- otherwise clean 2×2 adatom reconstruction of Si(111), reaction Br* + H* → HBr(g) (recombinative desorption) at an adatom and the nearest rest atom (Si-Br and Ge-H), surface supercell of 1.54 nm²: transition-state theory on rev-vdW-DF2//r²SCAN+rVV10 (remark: r2SCAN+rVV10 missed its lab check on barriers; the products lie above the transition state; the saddle may be that of another motion) log10 of the rate constant in s⁻¹ at 400 °C 1.6, log10 of the rate constant in s⁻¹ at 600 °C 4.3, log10 of the rate constant in s⁻¹ at 800 °C 6.0, log10 of the rate constant in s⁻¹ at 1000 °C 7.2
- amorphous InGaZnO4 with 6.9 OH per nm², reaction O-H* + O-Hf(NEtMe)3* → (O)2Hf(NEtMe)2* + HNEtMe (later ligand exchange; following O-H* + Hf(NEtMe)4 → O-Hf(NEtMe)3* + HNEtMe; the grafted Hf is bonded to two O of the surface), 1.16 nm² cell: transition-state theory on rev-vdW-DF2//r²SCAN+rVV10 (remark: r2SCAN+rVV10 missed its lab check on barriers; a higher saddle may lie on the way; may be largely strain; one patch of a glass that a learned potential made; the products lie above the transition state) log10 kIS→TS (k in s⁻¹, IS = start of the path) at 100 °C 9.0, log10 kIS→TS (k in s⁻¹, IS = start of the path) at 200 °C 9.8, log10 kIS→TS (k in s⁻¹, IS = start of the path) at 300 °C 10.3, log10 kIS→TS (k in s⁻¹, IS = start of the path) at 400 °C 10.6
- otherwise H-covered 4H-SiC(0001), reaction SiH3* → SiH2* + H* (decomposition of an adsorbed fragment; the group's H moves to a surface Si atom that is two bonds from its site) at two neighbouring top atoms (Si-SiH3 and bare Si), 0.98 nm² cell: transition-state theory on RPBE//r²SCAN+rVV10 (remark: r2SCAN+rVV10 missed its lab check on barriers) log10 of the rate constant in s⁻¹ at 1100 °C 11.4, log10 of the rate constant in s⁻¹ at 1350 °C 11.7, log10 of the rate constant in s⁻¹ at 1600 °C 11.8
- W(110) with 8.0 F/nm² on the terrace, etch step *WO2 + *F → WO2F(g) (the W is an adatom, and takes F from the terrace), cell area 1.13 nm²: transition-state theory on r²SCAN+rVV10 (remark: not checked against measurements; a higher saddle may lie on the way; the products lie above the transition state) log10 of the rate constant for crossing the barrier (in s⁻¹) at 25 °C -4.6, log10 of the rate constant for crossing the barrier (in s⁻¹) at 250 °C 2.9, log10 of the rate constant for crossing the barrier (in s⁻¹) at 600 °C 6.9
- alpha-cristobalite SiO2 (101) surface, single silanol coverage 4.9 /nm², reaction O-HfCl3* + H2Se → O-HfCl2(SeH)* + HCl (co-reactant's ligand exchange; following O-H* + HfCl4 → O-HfCl3* + HCl; the grafted Hf is bonded to one O and one OH of the surface), surface supercell of 1.63 nm²: transition-state theory on rev-vdW-DF2//r²SCAN+rVV10 (remark: r2SCAN+rVV10 missed its lab check on barriers; a lower path may exist; the products lie above the transition state) log10 of the rate constant in s⁻¹ from the adsorbed state at 300 °C 4.9, log10 of the rate constant in s⁻¹ from the adsorbed state at 400 °C 6.0
- β-Si3N4(0001) with 6.0 surface NH2 and 6.0 surface NH species per square nanometre, reaction N-H* + Hf(NEtMe)4 → N-Hf(NEtMe)3* + HNEtMe (first ligand exchange), surface supercell of 1.50 nm²: transition-state theory on rev-vdW-DF2//r²SCAN+rVV10 (remark: r2SCAN+rVV10 missed its lab check on barriers) log10 of the rate constant in s⁻¹ from the adsorbed state at 100 °C 0.1, log10 of the rate constant in s⁻¹ from the adsorbed state at 200 °C 2.7, log10 of the rate constant in s⁻¹ from the adsorbed state at 300 °C 4.3, log10 of the rate constant in s⁻¹ from the adsorbed state at 400 °C 5.5
- (0001)-oriented α-Al2O3 with a hydroxylated surface, 15.3 bridge-bonded OH per nm², reaction O-H* + O-MoF5* → (O)2MoF4* + HF (later ligand exchange; following O-H* + MoF6 → O-MoF5* + HF; the grafted Mo is bonded to one O of the surface), surface supercell of 1.37 nm²: transition-state theory on rev-vdW-DF2//r²SCAN+rVV10 (remark: r2SCAN+rVV10 missed its lab check on barriers; a higher saddle may lie on the way; a lower path may exist) log10 of the rate constant in s⁻¹ at 100 °C -6.7, log10 of the rate constant in s⁻¹ at 200 °C -2.9, log10 of the rate constant in s⁻¹ at 300 °C -0.4, log10 of the rate constant in s⁻¹ at 400 °C 1.4
- CuCl2(001), ligand transfer Cl* + Zn(C2H5)2 → C2H5* + ZnCl(C2H5), which hands C2H5 to a top Cu atom (originally bonded to 4 Cl), 1.67 nm² cell: transition-state theory on rev-vdW-DF2//r²SCAN+rVV10 (remark: r2SCAN+rVV10 missed its lab check on barriers; a barrierless path may exist; a higher saddle may lie on the way; a lower magnetic state may exist; a spin crossing wasn't calculated; its electronic state is in doubt; the products lie above the transition state) log10 of the rate constant (s⁻¹) from the adsorbed state at 150 °C -0.2, log10 of the rate constant (s⁻¹) from the adsorbed state at 250 °C 2.3, log10 of the rate constant (s⁻¹) from the adsorbed state at 350 °C 3.9
- otherwise H-covered Si(001)-2×1 under −1.5% in-plane strain, reaction Cl* + H* → HCl(g) (recombinative desorption) at the two atoms of one dimer (Si-Cl and Si-H), surface supercell of 2.29 nm²: transition-state theory on RPBE//r²SCAN+rVV10 (remark: r2SCAN+rVV10 missed its lab check on barriers; the products lie above the transition state; the saddle may be that of another motion) log10 of the rate constant in s⁻¹ at 400 °C -4.1, log10 of the rate constant in s⁻¹ at 600 °C 0.2, log10 of the rate constant in s⁻¹ at 800 °C 3.0, log10 of the rate constant in s⁻¹ at 1000 °C 4.8
- clean Si(001)-(2×1) under +3.0% biaxial strain, reaction P (second layer) + Si (top layer) → P (top layer) + Si (second layer) (direct exchange between the top two layers; the two bonded atoms swap places directly, with no adatom or vacancy to help), surface supercell of 2.51 nm²: transition-state theory on RPBE//r²SCAN+rVV10 (remark: not checked against measurements; a bare dimer is flat rather than buckled in some state; on this stretched face a flat dimer may be lower) log10 of the rate constant in s⁻¹ at 400 °C 3.3, log10 of the rate constant in s⁻¹ at 600 °C 5.4, log10 of the rate constant in s⁻¹ at 800 °C 6.8, log10 of the rate constant in s⁻¹ at 1000 °C 7.8
- β-phase Ga2O3(010) surface after hydroxylation, with areal densities of 5.8 nm⁻² for terminal OH and 5.8 nm⁻² for bridging OH, reaction O-H* + (O)2GaMe* → (O)3Ga* + CH4 (later ligand exchange; following O-H* + GaMe3 → O-GaMe2* + CH4 and then O-H* + O-GaMe2* → (O)2GaMe* + CH4; the grafted Ga is bonded to two O and two OH of the surface), surface supercell of 1.37 nm²: transition-state theory on rev-vdW-DF2//r²SCAN+rVV10 (remark: r2SCAN+rVV10 missed its lab check on barriers) log10 of the rate constant in s⁻¹ at 100 °C -6.8, log10 of the rate constant in s⁻¹ at 200 °C -2.7, log10 of the rate constant in s⁻¹ at 300 °C 0.0, log10 of the rate constant in s⁻¹ at 400 °C 1.9
- hydroxylated rutile SnO2 (110) surface with terminal and bridging OH densities of 4.7 and 4.7 nm⁻² respectively, reaction O-H* + HfCl4 → O-HfCl3* + HCl (first ligand exchange), surface supercell of 1.29 nm²: transition-state theory on RPBE//r²SCAN+rVV10 (remark: r2SCAN+rVV10 missed its lab check on barriers; a higher saddle may lie on the way; a more strongly bound state lies off this path; sensitive to the slab's thickness; the products lie above the transition state) log10 of the rate constant in s⁻¹ from the adsorbed state at 100 °C 4.9
- Cl-terminated Ge(001)-(2×1) except at the reaction site, reaction H* + H* → H2(g) (recombinative desorption) at the two atoms of one dimer (Ge-H and Sn-H), surface supercell of 2.56 nm²: transition-state theory on RPBE//r²SCAN+rVV10 (remark: r2SCAN+rVV10 missed its lab check on barriers; the surface rearranged as it relaxed) log10 of the rate constant in s⁻¹ at 300 °C 1.1, log10 of the rate constant in s⁻¹ at 400 °C 3.0, log10 of the rate constant in s⁻¹ at 500 °C 4.4
- bare anatase TiO2(101), reaction HfCl4 → HfCl3* + Cl* (dissociative adsorption), 1.16 nm² cell: transition-state theory on rev-vdW-DF2//r²SCAN+rVV10 (remark: r2SCAN+rVV10 missed its lab check on barriers; a higher saddle may lie on the way) log10 of the rate constant in s⁻¹ from the adsorbed state at 100 °C 2.4, log10 of the rate constant in s⁻¹ from the adsorbed state at 200 °C 4.8, log10 of the rate constant in s⁻¹ from the adsorbed state at 300 °C 6.3, log10 of the rate constant in s⁻¹ from the adsorbed state at 400 °C 7.4
- bare (-111) surface of monoclinic HfO2, reaction ZrCl4 → ZrCl3* + Cl* (dissociative adsorption), surface supercell of 1.31 nm²: transition-state theory on RPBE//r²SCAN+rVV10 (remark: r2SCAN+rVV10 missed its lab check on barriers) log10 of the rate constant in s⁻¹ from the adsorbed state at 100 °C 6.0, log10 of the rate constant in s⁻¹ from the adsorbed state at 200 °C 7.4, log10 of the rate constant in s⁻¹ from the adsorbed state at 300 °C 8.4, log10 of the rate constant in s⁻¹ from the adsorbed state at 400 °C 9.0
- Ge(100)-(2×1), with one H on each dimer atom, etch step (*Ge)2(*GeH)GeH + H2O(g) + H2O(g) → (*Ge)2(*GeH)Ge(OH) + H2(g) + H2O(g) (H2O replacing H, with a second H2O as the proton's relay), 1.28 nm² cell: transition-state theory on HSE06-D3(BJ)//r²SCAN+rVV10 (remark: r2SCAN+rVV10 missed its lab check on barriers) log10 of the rate constant in s⁻¹ for reaction from the adsorbed state at 25 °C -17.1, log10 of the rate constant in s⁻¹ for reaction from the adsorbed state at 250 °C -5.6, log10 of the rate constant in s⁻¹ for reaction from the adsorbed state at 600 °C 0.5